We ran DFT (r2SCAN) on Ge4 Hf1 Mo11 in Immm, #71 (dopants on nearby sites) and found that its shortest Hf···Hf pair distance d_min is 2.581 Å.
When HfIn7Bi8 in C2 (far pair) is calculated with DFT-PBEsol, the shortest Hf···Hf pair distance d_min is 5.754 Å.
When Hf2W10Mo9C21 in P3 (middle pair) is calculated with DFT (r2SCAN), the shortest Hf···Hf pair distance d_min is 4.100 Å.